DFT results

DFT (r2SCAN) predicts that the lanthanum fluoride LaF3 [P-3c1, #165] (300 K) has a frequency at 50% cumulative lattice thermal conductivity of 56 cm^-1 and a frequency at 90% cumulative lattice thermal conductivity of 175 cm^-1.